Computed values

GdTaRu<sub>2</sub> [Fm-3m], (110) face, slab: large; RPBE; H adsorption energy (RPBE): -0.79 eV; CO adsorption energy using the revised PBE functional of Hammer, Hansen and Nørskov: -1.999 eV; RPBE ΔΔE_ads (H − CO): 1.21 eV
FeGe [C2/m], (100) surface; RPBE; H adsorption energy (RPBE): -0.52 eV; N adsorption energy (RPBE): 0.59 eV; RPBE adsorption energy difference E<sub>ads</sub>(H) − E<sub>ads</sub>(N): -1.103 eV
MgZnSeS [R3m], (11-20) face; RPBE; H adsorption energy (RPBE): 1.70 eV
Mn11Sb8 [Pnma], (100) surface; RPBE; H adsorption energy (RPBE): -0.56 eV; S adsorption energy (RPBE): -2.26 eV; RPBE adsorption energy difference E<sub>ads</sub>(H) − E<sub>ads</sub>(S): 1.70 eV